Crystal  Space group  Case  Functional  Remark  Result
clean amorphous InGaZnO₄ surface  -  C atom (in C4H10Ga; bonded to 3 H and C; one of 2 alike) of reacted GaEt3 (split into C4H10Ga (on O) and C2H5 (on Ga)), adsorption density 0.86 nm⁻²  HSE06 ΔSCF on r2SCAN+rVV10 geometries  its lab check passed, but had no case like this; one small patch, and a learned potential made the glass; other products may be lower  binding energy E_b of the carbon 1s level with respect to the vacuum level of the surface without adsorbates (calibrated to one measured line) 289.88 eV
amorphous SiO2  -  reaction Si-O + HF → Si-F + H-O of one molecule with one Si-O bond, at one 1.62 Å bond picked for a low transition state, with the attacked Si bonded to 4 O, and the leaving O to 2 Si at an angle of 128° to the bond  transition-state theory on r2SCAN+rVV10  not checked against measurements; a learned potential made the glass; the highest of 2 saddles; no tunnelling or back reaction  log10 of the frequency factor in s⁻¹ at 25 °C, zero-point term included 13.1; log₁₀ of the elementary-step rate constant in s⁻¹ once the molecule has reached the bond, at 400 °C 5.7; lg r at 400 °C (reaction frequency r per bond in s⁻¹, gas uptake equilibrated at 1 bar) 2.1; log10 of the frequency factor in s⁻¹ at 400 °C, zero-point term included 12.3; log₁₀ of the elementary-step rate constant in s⁻¹ once the molecule has reached the bond, at 900 °C 8.2; lg r at 900 °C (reaction frequency r per bond in s⁻¹, gas uptake equilibrated at 1 bar) 3.6
dissociative electron ionisation of an isolated AlF₂Cl molecule into AlF₂⁺, atomic chlorine and 2 outgoing electrons  -  -  CCSD(T)//ωB97X-D3(BJ)  not checked against measurements  thermochemical onset at 0 K 13.63 eV
bare α-Al2O3(0001)  -  -  r2SCAN on r2SCAN+rVV10 geometries  -  ion-clamped dielectric constant in the middle of a thin slab, in the out-of-plane direction 3.2
SiGe (F-43m) with a substitutional indium concentration of 1.5×10²¹ cm⁻³ (6.25% of the germanium sublattice)  -  non-SOC calculation, ordered alloy host at its undoped r2SCAN lattice constants, periodic neutral impurity array  LAK on r2SCAN geometries  not checked against measurements  dopant-induced VB edge shift (host-core reference) 0.274 eV; band-unfolding weight of the VBM state 87 %; In-projected weight of the valence-band edge 8.8 %; CBM energy of the doped crystal relative to the pristine CBM, after alignment at the host cores 0.113 eV; spectral weight retained by the conduction band edge 97 %; atom-projected weight of In at the conduction band edge E_C 2.8 %
aqueous C4H3O4⁻  -  singlet, protonated at carboxyl O; ligand, in any protonation state: maleate  ωB97M-V/SMD//B3LYP-D4 with no outer waters  -  IAO-derived charge q on the most negatively charged ligating atom -0.76 e; q_IAO(most positive H) 0.428 e
interstitial H near the a-HfO₂/a-In₂O₃ interface  -  1.7 Å inside a-In₂O₃ from interface 2, coordinated by 1 O (q = +1) or 2 In (q = -1), E_F = E_V of a-In₂O₃, H₂ molecule reference  r2SCAN  one site in one model; not checked against measurements  formation energy, charge state +1 -2.93 eV; formation energy, charge state -1 3.20 eV
Si at the (10-12)[1-210] symmetric tilt grain boundary of hcp Ru  -  one segregated atom for every 0.69 nm² of boundary  RPBE  only its sign in r2SCAN was checked against measurements  Rice-Wang embrittlement energy per solute atom, signed negative for embrittlers and positive for cohesion enhancers, solute at its lowest-energy site on either fracture surface -0.48 eV
ordered Hf₀.₅Zr₀.₅O₂  No. 7  Si on the Hf site, polar orthorhombic phase, Hf and Zr in alternate (001) planes, charge -1, spin 1/2, about C1 symmetry, nucleus: Zr with 7 O at 2.09 to 2.29 Å, 3.34 Å from the atom with the most spin  HSE06  -  C_Q(⁹¹Zr) 19.6 MHz; η_Q 0.28; Voronoi spin population of the atom 0.005 electrons; integrated s spin density inside the atomic PAW sphere 0.001 electrons; atomic d spin population ρ_d (PAW sphere) 0.003 electrons
Zn(C₆H₄O₂)₂²⁻ (aq)  -  distorted tetrahedral, singlet, ligand bound by 4 phenolic O; ligand, in any protonation state: catecholate  B3LYP-D4/C-PCM with no outer waters  -  ZPVE 450.9 kJ mol⁻¹; zinc coordination number (CN) 4
gaseous 1-isopropylcyclopentadiene (iPrCpH)  -  C atom (bonded to H and 2 C; C-C 1.35 to 1.46 Å; the higher in binding energy of 2 such), one molecule in free space  r2SCAN on r2SCAN+rVV10 geometries  -  Q_Bader of C (ground state) -0.05 e; QTAIM charge of C in the presence of the core hole, including the hole's charge -1.20 e
Si  No. 227  under uniaxial tension along [221], all other stress components relaxed  r2SCAN  -  transverse strain perpendicular to the loading direction and to [1-10] at 15% tensile strain -4.1 %; transverse strain perpendicular to the loading direction and to [1-10] at 17.5% tensile strain -5.1 %; transverse strain perpendicular to the loading direction and to [1-10] at 20% tensile strain -6.0 %; transverse strain perpendicular to the loading direction and to [1-10] at 22.5% tensile strain -7.4 %; transverse strain perpendicular to the loading direction and to [1-10] at 25% tensile strain -8.4 %; transverse strain perpendicular to the loading direction and to [1-10] at 27.5% tensile strain -6.1 %
reaction Mo((CH3)3CN)2Cl2* + Al(CH3)3* → Mo((CH3)3CN)2Cl* + Al(CH3)3Cl* on Mo(110)  -  -  harmonic transition-state theory on r2SCAN+rVV10//rev-vdW-DF2  the same calculation in rev-vdW-DF2 missed its lab check on barriers; a pose with a barely broken bond is lower; only an estimate, as no saddle converged  log10(k_rev/s⁻¹) at 300 °C, per site at unit coverages 13.1
substitutional Pt at a top-layer Si site of the Si-terminated NbSi₂(10-12) surface  -  -  rev-vdW-DF2  this method missed its lab check on pure metals  formation energy of substitutional Pt on the Si site (referenced to the elemental solids) 0.80 eV; segregation energy relative to the equivalent site 4.1 Å below the surface (negative if this site is favored) -0.29 eV
bare W(110)  -  reaction Mo(cht)(CO)3 → C10H7MoO3* + H* (by C-H scission; Mo(cht)(CO)3 = tricarbonyl(cycloheptatriene)molybdenum) at a full inhibitor layer of bis(dimethylamino)dimethylsilane (bound by SiMe2(NMe2)2 → SiC4H12N* + C2H6N*; 1.3 per nm²), 1.48 nm² cell, gas at 10 Pa  transition-state theory on optB88-vdW//r2SCAN+rVV10  not checked against measurements; from a constrained structure, not a true saddle; the inhibitors move aside, over an unknown barrier; the top may be a constrained point on the way into the layer; with estimated vibrations  activation energy of the reaction from the adsorbed state, from the local Arrhenius slope at 250 °C 1.36 eV; common logarithm of the forward reaction rate coefficient (per second, from the adsorbed state) at 250 °C -4.2; common logarithm of the rate coefficient for the reverse process (per second) at 250 °C -1.6; log10 of the reactive sticking coefficient at 250 °C -16.2
amorphous In-Ga-Zn oxide (In:Ga:Zn = 2:1:2)  -  In atom (bonded to 5 O; 3.57 Å from the defect) at an O vacancy holding one H (charge +1; as H on metal; the missing O was bonded to 3 In and 1 Ga; nearest metals Ga at 1.9 Å, In at 2.2 Å, In at 2.4 Å, In at 2.5 Å and Ga at 3.4 Å)  LAK on r2SCAN geometries  such values missed their lab check, which had only other elements; a learned potential made the glass  C_Q (e²qQ/h) of ¹¹⁵In -182 MHz